Calculated properties

HfSiO4 in I41/amd, #141, Cu dopant on a Hf site, charge -1, spin 1, about C2v symmetry, nucleus: Hf with 8 O at 2.12 to 2.29 Å, 3.45 Å from the atom with the most spin, mean of 2 alike
functional: DD-PBE0 on HSE06 geometries
atomic spin population (Voronoi partitioning): 0.000 electrons

hexagonal La2O3 in P-3m1, Hf on La's site next to Hf on La's site, charge -1, spin 1/2, about C1 symmetry, nucleus: Hf with 5 O at 2.05 to 2.16 Å, part of the defect, 7.63 Å from the atom with the most spin
functional: PBEsol on HSE06 geometries
remark: this charge is never the stable one; the cell is far too small for this state
atomic spin population (Voronoi partitioning): 0.003 electrons

sapphire (Al2O3), Cl dopant on an O site paired with a Zr dopant on an Al site, charge +1, spin 1/2, about C1 symmetry, nucleus: Zr with 5 O at 2.01 to 2.27 Å and 1 Cl at 2.39 Å, part of the defect and with the most spin
functional: PBEsol on HSE06 geometries
atomic spin population (Voronoi partitioning): 0.636 electrons

ZB GaAs, antisite As on the Ga sublattice paired with a Te dopant on an As site, charge 0, spin 1/2, about C3v symmetry, nucleus: Ga with 4 As at 2.45 to 2.46 Å, 3.18 Å from the atom with the most spin, mean of 3 alike
functional: r²SCAN on HSE06 geometries
atomic spin population (Voronoi partitioning): 0.009 electrons

cubic Y2O3 in Ia-3, #206, Hf dopant on an Y site paired with H at an interstitial site, charge -1, spin 1/2, on the Y site with 6 O at a mean 2.28 Å, about C1 symmetry, nucleus: Hf with 6 O at 2.06 to 2.14 Å, part of the defect, 3.52 Å from the atom with the most spin
functional: PBEsol on HSE06 geometries
atomic spin population (Voronoi partitioning): 0.005 electrons

diamond cubic Si in Fd-3m, #227, vacancy paired with Li at an interstitial site, charge +1, spin 1, about C3v symmetry, nucleus: Si with 4 Si at 2.36 to 2.37 Å, 3.69 Å from the atom with the most spin, mean of 3 alike
functional: DD-PBE0 on HSE06 geometries
atomic spin population (Voronoi partitioning): 0.035 electrons

monoclinic HfO2 in P21/c, Al on Hf's site next to Ta on Hf's site, charge +1, spin 1/2, about C1 symmetry, nucleus: Ta with 7 O at 1.95 to 2.24 Å, part of the defect, 4.04 Å from the atom with the most spin
functional: r²SCAN on HSE06 geometries
remark: a lower, rearranged state exists
atomic spin population (Voronoi partitioning): -0.001 electrons

cubic GaP, N dopant on a P site paired with a P vacancy, charge 0, spin 1/2, about C1 symmetry, nucleus: P with 4 Ga at 2.34 to 2.44 Å, 2.44 Å from the atom with the most spin
functional: r²SCAN on HSE06 geometries
remark: this charge is never the stable one
atomic spin population (Voronoi partitioning): 0.068 electrons

rutile (TiO2), Tc dopant on a Ti site, charge +2, spin 1/2, about C2 symmetry, nucleus: Ti with 6 O at 1.93 to 2.07 Å, 3.63 Å from the atom with the most spin, mean of 4 alike
functional: HSE
atomic spin population (Voronoi partitioning): 0.007 electrons
integrated s spin density inside the atomic PAW sphere: 0.001 electrons
net p-electron spin within the atom's projector augmented-wave sphere: 0.001 electrons
d-orbital spin population in the atom's PAW sphere: 0.006 electrons

diamond-cubic Ge in Fd-3m, In on Ge's site next to a vacancy of Ge, at the measured lattice, charge 0, spin 1/2, about C2h symmetry, nucleus: Ge with 4 Ge at 2.45 to 2.49 Å, 2.49 Å from the atom with the most spin, mean of 2 alike
functional: r²SCAN on HSE06 geometries
remark: probably depends on the cell's size; sensitive to the k-mesh
atomic spin population (Voronoi partitioning): 0.010 electrons

4H-SiC in P63mc, #186, Be dopant on a Si site paired with a N dopant on a C site, 4H polytype, charge 0, spin 1/2, on the hexagonal site of C and the hexagonal site of Si, about Cs symmetry, nucleus: Si with 4 C at 1.86 to 1.89 Å, 1.86 Å from the atom with the most spin
functional: r²SCAN on HSE06 geometries
atomic spin population (Voronoi partitioning): -0.001 electrons

C in Fd-3m, #227, substitutional B paired with substitutional Ge, charge 0, spin 1/2, about C3v symmetry, nucleus: C with 4 C at 1.52 to 1.56 Å, 4.23 Å from the atom with the most spin, mean of 3 alike
functional: r²SCAN on HSE06 geometries
atomic spin population (Voronoi partitioning): 0.018 electrons